Computed values

compound	space group	system	theory	remark	result
Ag2 Ga2 La1 Sr1	P3̄m1	+2.4% uniaxial strain along [11-20]	HSE12	-	DOS near EF (about ±0.2 eV) 0.565 states/eV per atom; uniaxial stress (+ tensile, − compressive) 2.036 GPa
Cr1 Cu1 Fe4	F4̄3m	-	DFT-PBEsol	doubtful	DOS near EF (about ±0.2 eV) 1.004 states/eV per atom; spin polarisation of the electronic states near the Fermi level -37.43 %; shear modulus (VRH average) 101.6 GPa; isotropic Young's modulus in the Voigt–Reuss–Hill (VRH) scheme 255.5 GPa; elastic tensor component C11 296.4 GPa; elastic tensor component C12 114.6 GPa
Au2 Ba1 P2	P2₁/m	-	HSE03+SOC	-	DOS near EF (about ±0.2 eV) 0.392 states/eV per atom
B6 Nb1 Zr2	P6/mmm	-	DFT-PBEsol	-	DOS near EF (about ±0.2 eV) 0.209 states/eV per atom; shear modulus (VRH average) 227.9 GPa; isotropic Young's modulus in the Voigt–Reuss–Hill (VRH) scheme 532.0 GPa; elastic tensor component C11 585.3 GPa; elastic tensor component C12 78.89 GPa; elastic tensor component C13 160.0 GPa